Relaxed structures from a DFT study of interstitial Si near the interface of Si4O5N2 on Si(001)

They can include metastable forms and reference structures, such as a clean host or a free molecule. Learned potentials proposed many of the starting structures, and made any amorphous part.

A periodic cell (H6N22O54Si155), relaxed in HSE06:
237
Lattice="11.5491 0 0 0 11.5491 0 -0.5436 -0.5228 28.8671" pbc="T T T"
O 10.918 7.289 0.15
O 3.294 11.326 0.313
O 0.387 11.36 0.3
Si 9.3 3.836 0.547
Si 10.296 11.423 0.497
Si 2.197 3.568 0.643
O 5.134 6.035 0.582
Si 4.562 7.545 0.649
Si 4.934 11.252 0.605
Si 5.181 3.291 0.81
Si 9.474 7.452 0.983
Si 2.264 7.594 1.013
Si 1.839 11.359 1.109
Si 9.559 1.793 1.803
O 5.541 8.078 1.836
Si 9.549 9.583 1.947
Si 5.457 5.246 2.019
Si 1.791 5.531 2.014
Si 5.472 1.46 2.112
Si 1.836 1.836 2.219
Si 9.376 5.518 2.202
Si 5.521 9.67 2.271
Si 1.808 9.432 2.368
Si 7.571 1.726 3.235
Si 11.348 1.868 3.396
Si 7.381 5.614 3.383
Si 11.395 5.564 3.408
Si 7.607 9.661 3.365
Si 3.641 5.571 3.491
Si 11.328 9.464 3.502
Si 3.692 1.731 3.615
Si 3.678 9.578 3.724
Si 7.474 3.659 4.693
Si 7.485 7.618 4.672
Si 7.569 -0.055 4.791
Si 11.362 3.712 4.84
Si 11.342 7.504 4.79
Si 11.35 11.46 4.764
Si 3.687 3.696 4.894
Si 3.686 7.523 4.853
Si 3.629 -0.09 5.037
Si 9.381 3.716 6.118
Si 9.387 7.542 6.104
Si 1.652 -0.101 6.233
Si 5.649 -0.11 6.198
Si 9.459 -0.09 6.166
Si 1.732 3.694 6.21
Si 5.633 3.685 6.185
Si 1.722 7.542 6.161
Si 5.631 7.567 6.156
Si 9.417 1.821 7.527
Si 5.635 5.638 7.52
Si 9.387 5.636 7.5
Si 1.691 9.484 7.505
Si 5.606 9.493 7.521
Si 9.42 9.49 7.472
Si 1.704 1.796 7.587
Si 5.613 1.785 7.563
Si 1.727 5.638 7.55
Si 3.635 9.509 8.833
Si 3.667 1.775 8.886
Si 7.515 1.777 8.922
Si 11.323 1.823 8.901
Si 3.686 5.644 8.881
Si 7.513 5.647 8.923
Si 11.321 5.637 8.874
Si 7.521 9.501 8.883
Si 11.33 9.501 8.859
Si 3.642 -0.149 10.236
Si 11.307 -0.116 10.223
Si 3.677 3.695 10.234
Si 3.642 7.608 10.211
Si 11.324 7.588 10.207
Si 7.499 -0.15 10.293
Si -0.187 3.721 10.264
Si 7.51 3.703 10.251
Si 7.508 7.599 10.259
Si 5.538 -0.155 11.636
Si 1.694 -0.094 11.552
Si 9.431 -0.147 11.648
Si 1.766 3.7 11.61
Si 5.589 3.703 11.606
Si 9.428 3.666 11.588
Si 1.698 7.56 11.556
Si 9.44 7.625 11.603
Si 5.553 7.672 11.587
Si 9.481 5.633 12.817
Si 5.529 5.71 12.831
Si 1.75 5.637 12.942
Si 1.677 9.523 12.854
Si 1.726 1.777 13.003
Si 5.57 1.766 12.982
Si 9.437 1.772 13.009
Si 5.594 9.53 13.105
Si 9.435 9.508 13.056
Si 7.515 5.774 14.014
Si -0.213 5.47 14.233
Si 3.694 5.744 14.304
Si 3.522 9.53 14.293
Si -0.195 1.729 14.39
Si 7.489 1.719 14.352
Si 3.668 1.833 14.371
Si -0.133 9.436 14.367
Si 7.544 9.619 14.51
Si 7.356 3.851 15.258
Si -0.073 7.387 15.526
Si 7.562 7.53 15.572
Si 3.628 3.828 15.699
Si -0.146 -0.206 15.763
Si 3.774 -0.03 15.84
Si -0.257 3.622 15.79
Si 7.646 -0.017 16.035
Si 3.833 7.446 16.028
Si 2.535 9.368 16.367
Si 9.088 3.861 16.736
Si 5.656 4.412 16.77
Si 9.526 7.073 16.759
Si 1.745 0.316 17.008
H 1.639 1.819 17
Si 1.718 4.306 17.037
Si 5.875 6.736 16.974
Si 1.69 6.766 16.956
Si 5.626 -0.044 17.323
Si 9.72 -0.041 17.449
N 9.333 5.423 17.409
O 8.323 2.758 17.76
O 5.43 10.12 18.228
O 6.05 3.922 18.32
O 1.406 7.635 18.326
N 5.683 1.335 18.432
N 9.787 7.632 18.394
O 9.503 10.227 18.421
O 10.274 1.108 18.515
O 1.998 3.7 18.541
O 6.357 6.929 18.522
Si 6.928 2.587 18.598
Si 9.737 6.012 18.946
Si 1.872 -0.056 19.329
Si 9.414 8.94 19.397
O 11.167 5.466 19.473
Si 4.454 9.924 19.539
N 3.585 -0.119 19.586
O 3.454 8.638 19.594
Si 1.851 8.329 19.712
Si 4.563 1.306 19.782
N 1.069 1.48 19.943
Si 7.192 7.061 19.901
Si 10.895 1.308 20.022
Si 1.943 3.031 20.022
N 7.834 8.67 20.006
N 1.218 9.968 20.003
O 7.431 2.31 20.099
N 8.53 5.927 20.13
N 3.503 2.508 20.556
O 10.41 9.017 20.726
O 7.58 -0.308 20.814
Si 0.474 5.704 20.836
O 1.387 7.106 20.763
O 5.436 9.701 20.804
O 10.642 -0.029 20.879
O 10.165 2.47 20.891
H 6.187 6.848 20.945
O 1.349 4.289 20.964
Si 7.037 9.738 21.063
Si -0.06 10.177 21.144
Si 7.066 1.179 21.225
N 5.387 1.152 21.33
Si 9.042 5.637 21.736
N 10.769 5.862 22.039
H 2.932 0.499 22.07
Si 3.898 1.599 22.058
O 8.653 4.144 22.208
Si 9.27 2.658 22.253
O 8.007 1.651 22.449
O 8.109 6.677 22.559
O 7.331 9.252 22.592
O 0.583 10.358 22.633
Si 7.234 7.803 23.308
O 5.647 7.422 23.357
O 3.961 2.041 23.626
O 10.183 2.435 23.556
H 1.263 4.732 23.731
Si 10.966 6.16 23.724
O 10.799 7.741 24.078
Si 1.022 10.881 24.132
O 2.518 -0.058 24.349
H 7.09 4.367 24.343
N 0.863 5.457 24.309
O 3.236 8.077 24.326
O 9.648 5.533 24.452
O 0.052 0.532 24.591
Si 4.717 7.507 24.678
Si 3.59 1.042 24.896
Si 10.499 1.653 24.928
N 7.83 7.746 24.912
N 0.888 9.478 25.1
N 7.119 4.95 25.166
Si 8.388 6.089 25.308
Si 10.916 8.753 25.343
O 4.916 0.266 25.405
O 4.618 6.026 25.365
O 9.793 9.904 25.449
Si 2.203 8.491 25.526
O 9.224 0.911 25.594
N 5.378 8.619 25.813
O 11.025 2.763 25.967
Si 1.351 5.545 25.959
Si 7.058 8.832 26.024
N 7.273 10.554 26.018
O 3.048 1.96 26.111
Si 5.745 5.145 26.161
O 1.815 7.072 26.206
Si 8.903 11.013 26.243
O 2.48 4.469 26.382
Si 5.927 -0.083 26.641
O 2.96 9.371 26.637
O 10.905 7.911 26.717
N 5.102 3.677 26.787
N 8.879 6.169 26.93
Si 3.408 3.291 26.998
N 0.003 5.248 26.995
Si 4.451 9.1 27.161
O 6.473 1.297 27.291
Si -0.399 3.608 27.331
O 6.306 6.031 27.412
Si 10.467 6.511 27.415
O 7.452 8.383 27.539
O 9.217 11.019 27.836
Si 6.07 2.75 27.92
Si 7.635 6.802 27.931
N 5.091 10.54 27.867
O 0.707 2.84 28.208
O 4.369 7.901 28.221
O 9.869 3.58 28.28
O 7.42 3.43 28.484
H 1.206 7.305 28.523
N 3.183 2.994 28.71

A periodic cell (H6N22O54Si155, charge -1, net moment 1 μB), relaxed in HSE06:
237
Lattice="11.5491 0 0 0 11.5491 0 -0.5436 -0.5228 28.8671" pbc="T T T"
O 10.919 7.291 0.147
O 3.294 11.333 0.307
O 0.388 11.367 0.297
Si 9.304 3.838 0.55
Si 10.297 11.427 0.5
Si 2.2 3.572 0.641
O 5.129 6.04 0.579
Si 4.561 7.551 0.648
Si 4.934 11.256 0.604
Si 5.186 3.295 0.812
Si 9.476 7.457 0.983
Si 2.264 7.604 1.014
Si 1.841 11.367 1.108
Si 9.561 1.798 1.805
O 5.544 8.086 1.83
Si 9.551 9.589 1.949
Si 5.457 5.253 2.018
Si 1.792 5.538 2.01
Si 5.474 1.464 2.113
Si 1.838 1.843 2.218
Si 9.376 5.523 2.201
Si 5.522 9.677 2.272
Si 1.81 9.442 2.369
Si 7.572 1.736 3.237
Si 11.352 1.878 3.397
Si 7.38 5.626 3.381
Si 11.398 5.574 3.405
Si 7.608 9.671 3.366
Si 3.641 5.579 3.49
Si 11.332 9.475 3.504
Si 3.693 1.74 3.616
Si 3.68 9.587 3.726
Si 7.473 3.673 4.692
Si 7.486 7.628 4.673
Si 11.354 -0.079 4.767
Si 7.571 -0.045 4.793
Si 11.366 3.725 4.838
Si 11.346 7.514 4.79
Si 3.687 3.706 4.894
Si 3.687 7.532 4.854
Si 3.631 -0.081 5.039
Si 9.383 3.738 6.11
Si 9.391 7.557 6.102
Si 1.655 -0.089 6.238
Si 5.65 -0.097 6.201
Si 9.462 -0.075 6.168
Si 1.734 3.708 6.212
Si 5.633 3.699 6.187
Si 1.724 7.554 6.164
Si 5.631 7.578 6.157
Si 9.418 1.846 7.516
Si 5.636 5.651 7.524
Si 9.395 5.654 7.499
Si 1.694 9.496 7.51
Si 5.606 9.504 7.523
Si 9.426 9.502 7.473
Si 1.706 1.812 7.59
Si 5.613 1.8 7.566
Si 1.73 5.652 7.555
Si 3.637 9.523 8.84
Si 3.668 1.791 8.893
Si 7.522 1.799 8.915
Si 11.318 1.852 8.895
Si 3.688 5.661 8.889
Si 7.519 5.666 8.918
Si 11.325 5.661 8.881
Si 7.526 9.514 8.879
Si 11.333 9.517 8.864
Si 3.642 -0.134 10.243
Si 11.301 -0.087 10.21
Si 3.679 3.712 10.242
Si 7.515 3.724 10.248
Si 3.647 7.624 10.224
Si 11.338 7.609 10.223
Si 7.505 -0.129 10.277
Si -0.182 3.745 10.269
Si 7.512 7.612 10.257
Si 1.679 -0.056 11.54
Si 5.553 -0.132 11.624
Si 9.43 -0.148 11.641
Si 1.767 3.728 11.622
Si 5.597 3.728 11.607
Si 9.43 3.676 11.591
Si 1.71 7.597 11.583
Si 9.442 7.629 11.605
Si 5.563 7.692 11.592
Si 9.483 5.639 12.827
Si 5.522 5.734 12.845
Si 1.678 9.587 12.858
Si 1.74 1.802 13.009
Si 5.572 1.79 12.973
Si 9.439 1.768 12.999
Si 1.758 5.664 12.959
Si 9.44 9.507 13.062
Si 5.591 9.562 13.086
Si 7.512 5.776 14.025
Si -0.212 5.46 14.244
Si 3.542 9.795 14.215
Si 7.492 1.715 14.34
Si 3.695 5.794 14.333
Si -0.197 1.707 14.38
Si 3.685 1.929 14.376
Si -0.122 9.42 14.376
Si 7.535 9.613 14.502
Si 7.345 3.841 15.255
Si -0.039 7.368 15.543
Si 7.551 7.529 15.589
Si 3.596 3.886 15.702
Si -0.149 -0.225 15.761
Si 3.736 0.064 15.789
Si -0.271 3.585 15.785
Si 7.63 -0.024 16.026
Si 3.792 7.328 16.159
Si 2.65 9.301 16.274
Si 9.079 3.845 16.727
Si 9.537 7.059 16.749
Si 5.646 4.394 16.766
Si 1.739 0.301 16.987
H 1.475 1.792 17.028
Si 1.686 6.687 17.009
Si 5.871 6.7 16.994
Si 1.665 4.27 17.06
Si 5.587 -0.044 17.283
Si 9.713 -0.056 17.438
N 9.334 5.405 17.407
O 8.316 2.741 17.758
O 5.402 10.112 18.19
O 6.037 3.897 18.319
O 1.371 7.603 18.346
N 5.677 1.311 18.432
N 9.791 7.611 18.395
O 9.506 10.209 18.416
O 10.259 1.087 18.52
O 1.996 3.643 18.549
O 6.367 6.892 18.541
Si 6.919 2.565 18.589
Si 9.741 5.993 18.94
Si 1.867 -0.079 19.305
Si 9.422 8.922 19.389
O 11.163 5.44 19.484
Si 4.444 9.906 19.509
N 3.578 -0.14 19.59
O 3.445 8.619 19.581
Si 1.842 8.308 19.709
Si 4.559 1.28 19.778
Si 7.203 7.043 19.906
Si 10.889 1.284 20.019
N 1.062 1.448 19.957
Si 1.935 2.995 20.029
N 7.843 8.653 20.002
N 1.216 9.949 20.005
O 7.426 2.294 20.095
N 8.54 5.911 20.136
N 3.498 2.48 20.566
O 10.411 8.998 20.729
O 7.582 -0.325 20.811
Si 0.48 5.683 20.836
O 1.393 7.084 20.78
O 5.438 9.679 20.77
O 10.629 -0.048 20.886
O 10.163 2.451 20.89
O 1.349 4.264 20.973
H 6.209 6.841 20.963
Si 7.034 9.722 21.044
Si -0.061 10.163 21.139
Si 7.063 1.162 21.217
N 5.387 1.127 21.331
Si 9.05 5.62 21.736
N 10.775 5.844 22.045
H 2.941 0.467 22.084
Si 3.898 1.574 22.055
Si 9.267 2.64 22.247
O 8.656 4.129 22.217
O 8.002 1.636 22.445
O 8.12 6.656 22.574
O 7.318 9.235 22.58
O 0.578 10.351 22.636
Si 7.235 7.789 23.299
O 5.647 7.404 23.36
O 3.959 2.029 23.623
O 10.179 2.418 23.554
H 1.319 4.786 23.71
Si 10.969 6.152 23.723
O 10.794 7.735 24.074
Si 1.02 10.873 24.129
H 7.091 4.369 24.34
N 0.868 5.458 24.315
O 3.236 8.068 24.329
O 2.517 -0.067 24.359
O 9.66 5.525 24.468
O 0.055 0.524 24.602
Si 4.719 7.5 24.679
Si 3.59 1.037 24.894
Si 10.499 1.647 24.927
N 7.83 7.742 24.908
N 0.888 9.469 25.1
N 7.123 4.947 25.166
Si 8.391 6.088 25.306
Si 10.916 8.747 25.338
O 4.917 0.262 25.406
O 4.619 6.021 25.371
Si 2.204 8.487 25.528
O 9.794 9.898 25.451
O 9.225 0.906 25.598
N 5.379 8.617 25.809
O 11.019 2.759 25.967
Si 1.356 5.544 25.962
Si 7.059 8.829 26.018
N 7.274 10.552 26.016
O 3.052 1.957 26.111
Si 5.75 5.142 26.163
O 1.824 7.069 26.217
Si 8.904 11.008 26.244
O 2.484 4.468 26.384
Si 5.928 -0.085 26.64
O 2.962 9.373 26.633
O 10.908 7.906 26.713
N 5.106 3.674 26.786
N 8.879 6.169 26.929
Si 3.412 3.288 26.998
N 0.005 5.246 26.994
Si 4.453 9.101 27.158
O 6.474 1.294 27.291
Si -0.396 3.605 27.33
O 6.309 6.028 27.414
Si 10.468 6.508 27.413
O 7.452 8.383 27.534
O 9.216 11.014 27.837
Si 6.074 2.748 27.921
Si 7.637 6.803 27.931
N 5.093 10.539 27.866
O 0.715 2.839 28.201
O 4.369 7.9 28.215
O 9.877 3.583 28.286
O 7.427 3.427 28.477
H 1.206 7.318 28.524
N 3.188 2.994 28.71

A periodic cell (H6N22O54Si155, charge -2), relaxed in HSE06:
237
Lattice="11.5491 0 0 0 11.5491 0 -0.5436 -0.5228 28.8671" pbc="T T T"
O 10.919 7.29 0.151
O 3.293 11.311 0.297
O 0.388 11.35 0.289
Si 10.297 11.417 0.499
Si 2.203 3.566 0.642
Si 9.304 3.833 0.555
O 5.128 6.031 0.573
Si 4.56 7.542 0.644
Si 4.932 11.246 0.606
Si 5.191 3.291 0.816
Si 9.476 7.45 0.99
Si 2.264 7.594 1.014
Si 1.841 11.351 1.101
Si 9.56 1.786 1.799
O 5.55 8.078 1.817
Si 5.458 5.249 2.018
Si 1.792 5.528 2.008
Si 9.549 9.582 1.952
Si 5.471 1.453 2.104
Si 1.841 1.827 2.205
Si 9.374 5.515 2.204
Si 5.522 9.665 2.273
Si 1.809 9.431 2.369
Si 7.567 1.716 3.224
Si 11.358 1.858 3.383
Si 7.377 5.614 3.381
Si 11.4 5.561 3.402
Si 7.605 9.657 3.369
Si 3.641 5.565 3.49
Si 11.332 9.461 3.504
Si 3.692 1.722 3.61
Si 3.68 9.57 3.727
Si 7.464 3.649 4.673
Si 7.484 7.613 4.676
Si 7.568 -0.057 4.791
Si 11.373 3.702 4.819
Si 11.346 7.498 4.789
Si 11.357 11.458 4.763
Si 3.687 3.687 4.888
Si 3.687 7.515 4.858
Si 3.633 11.453 5.038
Si 9.382 3.695 6.067
Si 9.391 7.532 6.1
Si 1.657 -0.107 6.238
Si 9.462 -0.089 6.157
Si 1.734 3.685 6.204
Si 5.633 3.679 6.179
Si 1.722 7.535 6.166
Si 5.631 7.56 6.162
Si 5.65 11.435 6.204
Si 9.387 5.593 7.45
Si 9.422 1.833 7.504
Si 1.729 5.623 7.549
Si 5.634 5.626 7.523
Si 1.695 9.477 7.512
Si 5.609 9.487 7.528
Si 9.429 9.491 7.458
Si 1.707 1.795 7.591
Si 5.615 1.785 7.565
Si 11.297 5.593 8.835
Si 3.638 9.498 8.844
Si 3.67 1.779 8.893
Si 7.531 1.785 8.905
Si 11.315 1.819 8.893
Si 3.684 5.644 8.89
Si 7.539 5.615 8.889
Si 7.539 9.496 8.87
Si 11.327 9.487 8.856
Si 11.289 7.534 10.148
Si 3.65 -0.146 10.235
Si 11.311 -0.118 10.215
Si 3.643 7.601 10.232
Si 7.551 7.561 10.201
Si 7.524 -0.139 10.267
Si -0.182 3.708 10.272
Si 3.676 3.696 10.251
Si 7.506 3.699 10.259
Si 1.691 -0.075 11.539
Si 1.637 7.532 11.493
Si 5.621 7.668 11.518
Si 5.573 -0.121 11.601
Si 1.767 3.699 11.64
Si 5.585 3.724 11.635
Si 9.429 3.656 11.595
Si 9.447 7.61 11.596
Si 9.44 -0.171 11.651
Si 1.649 9.498 12.73
Si 9.485 5.625 12.829
Si 5.529 5.759 12.834
Si 1.76 5.659 12.948
Si 1.741 1.766 13.025
Si 5.554 1.774 12.991
Si 9.438 1.751 13.011
Si 5.646 9.538 12.967
Si 9.478 9.49 13.08
Si 3.597 8.699 13.686
Si 7.514 5.772 14.023
Si -0.206 5.455 14.239
Si 7.483 1.718 14.349
Si 3.696 6.003 14.298
Si -0.198 1.704 14.399
Si 3.669 1.844 14.419
Si -0.036 9.415 14.384
Si 7.526 9.61 14.473
Si 7.336 3.847 15.27
Si -0.028 7.363 15.54
Si 3.587 3.907 15.639
Si 7.538 7.532 15.578
Si 2.817 9.453 15.737
Si -0.127 -0.229 15.78
Si -0.26 3.6 15.797
Si 7.611 -0.027 16.027
Si 3.705 0.053 15.953
Si 3.792 7.426 16.267
Si 9.08 3.857 16.736
Si 9.533 7.074 16.739
Si 5.61 4.396 16.764
Si 1.694 6.739 17.033
Si 5.864 6.706 17.003
Si 1.697 0.406 17.06
Si 1.696 4.305 17.061
H 1.35 1.858 17.179
Si 5.585 -0.008 17.335
Si 9.709 -0.041 17.434
N 9.335 5.421 17.411
O 8.322 2.775 17.801
O 5.404 10.141 18.243
O 6.022 3.916 18.327
O 1.328 7.711 18.329
N 9.774 7.633 18.394
O 9.496 10.237 18.434
O 10.264 1.099 18.53
N 5.707 1.33 18.498
O 6.417 6.887 18.537
Si 6.922 2.606 18.625
O 2.001 3.678 18.567
Si 9.741 6.015 18.937
Si 1.859 -0.039 19.352
Si 9.414 8.943 19.391
O 11.168 5.471 19.486
Si 4.441 9.94 19.55
N 3.573 -0.106 19.638
O 3.429 8.664 19.573
Si 1.826 8.355 19.707
Si 4.563 1.311 19.81
Si 7.215 7.059 19.911
Si 10.883 1.309 20.028
N 1.057 1.488 20.007
Si 1.937 3.031 20.045
N 7.838 8.677 20.021
N 1.213 9.987 20.046
O 7.418 2.351 20.145
N 8.552 5.929 20.148
N 3.499 2.515 20.592
O 10.403 9.021 20.735
O 7.565 -0.297 20.834
Si 0.485 5.714 20.835
O 1.396 7.114 20.769
O 5.427 9.692 20.816
O 10.618 -0.018 20.907
O 10.15 2.477 20.896
O 1.356 4.303 20.991
H 6.217 6.853 20.966
Si 7.029 9.743 21.062
Si 7.054 1.194 21.242
Si -0.078 10.189 21.156
N 5.38 1.156 21.374
Si 9.059 5.636 21.741
H 2.92 0.508 22.108
Si 3.887 1.607 22.078
N 10.782 5.864 22.051
O 8.665 4.151 22.241
Si 9.265 2.657 22.256
O 8.002 1.654 22.472
O 8.13 6.67 22.585
O 7.323 9.253 22.599
O 0.55 10.368 22.662
Si 7.241 7.801 23.304
O 5.654 7.41 23.363
O 10.188 2.421 23.557
O 3.947 2.053 23.652
H 1.34 4.814 23.702
Si 10.975 6.159 23.727
O 10.8 7.742 24.082
Si 1.015 10.884 24.145
H 7.098 4.378 24.334
N 0.872 5.461 24.32
O 3.238 8.067 24.331
O 2.514 -0.061 24.37
O 9.67 5.533 24.477
O 0.058 0.536 24.636
Si 4.722 7.501 24.679
Si 3.585 1.043 24.907
Si 10.494 1.655 24.935
N 7.834 7.746 24.915
N 0.891 9.475 25.111
N 7.128 4.949 25.166
Si 8.396 6.092 25.308
Si 10.918 8.752 25.345
O 4.913 0.264 25.411
O 4.624 6.02 25.367
O 9.795 9.904 25.45
Si 2.207 8.49 25.53
O 9.217 0.91 25.597
N 5.381 8.615 25.811
O 11 2.772 25.975
Si 1.36 5.547 25.966
Si 7.06 8.829 26.024
N 7.273 10.55 26.017
O 3.048 1.954 26.131
Si 5.754 5.14 26.162
O 1.827 7.073 26.221
Si 8.902 11.01 26.244
O 2.49 4.472 26.387
Si 5.926 -0.088 26.643
O 2.967 9.377 26.631
O 10.907 7.911 26.72
N 5.109 3.673 26.785
N 8.881 6.17 26.933
Si 3.415 3.291 27.006
N 0.009 5.252 26.998
Si 4.455 9.097 27.161
O 6.473 1.291 27.292
Si -0.394 3.612 27.338
O 6.313 6.027 27.413
Si 10.47 6.511 27.418
O 7.45 8.381 27.54
O 9.216 11.011 27.834
Si 6.077 2.746 27.922
Si 7.639 6.801 27.937
N 5.096 10.531 27.868
O 0.726 2.84 28.191
O 4.363 7.888 28.207
O 9.89 3.593 28.305
O 7.438 3.421 28.463
H 1.209 7.309 28.522
N 3.193 2.996 28.714
